r2SCAN gives the GaP(001)–Y interface an interface energy of -3.40 J/m².

r2SCAN gives the InP(110)–ErAs interface an interface energy of -0.265 J/m².

r2SCAN predicts that the InAs(001)–Cd interface has an interface energy of 0.403 J/m².

r2SCAN gives the GaSb(001)–Sb interface an interface energy of 0.508 J/m².

r2SCAN predicts that the AlGaSb2(001)–YSb interface has an interface energy of 0.508 J/m².

r2SCAN gives the Si(111)–Mo3Si interface an interface energy of 1.17 J/m².

r2SCAN gives TiSi on CdZnTe2(110) an interface energy of 0.826 J/m².

r2SCAN gives the InP(001)–ZrSi interface an interface energy of 0.256 J/m².

r2SCAN predicts that the ZnSe(110)–ZrSi interface has an interface energy of -0.482 J/m².

r2SCAN gives the AlSb(110)–Cu interface an interface energy of 0.855 J/m².

r2SCAN gives the CdZnTe2(110)–Ti2AlC interface an interface energy of 0.00837 J/m².

r2SCAN gives the BP(001)–In interface an interface energy of 0.933 J/m².

r2SCAN predicts that the ZnTe(001)–Y interface has an interface energy of -2.03 J/m².

r2SCAN gives TiSi on AlP(110) an interface energy of 1.35 J/m².

r2SCAN gives Y on Ga2AsP(001) an interface energy of -3.61 J/m².

r2SCAN predicts that VSi2 on InAlAs2(110) has an interface energy of 1.77 J/m².